one additional O atom incorporated in an amorphous W2C matrix, mean over cells by DFT-r2SCAN (remark: not checked against measurements; an unconverged hop may be higher; a most stable site has a host atom moved to another place, and a lower one may have been missed; a learned potential made the glass) → zero-point correction to the activation energy of diffusion -0.01 eV
one additional O atom incorporated in an amorphous VN matrix, begun with parallel moments, mean over cells by DFT-PBEsol (remark: not checked against measurements; a most stable site has a host atom moved to another place, and a lower one may have been missed; the magnetic state may change with the impurity at a site; the glass itself settled at a site, which makes this unsure; leaves out a cell with no converged saddle; a learned potential made the glass) → zero-point correction to the activation energy of diffusion -0.01 eV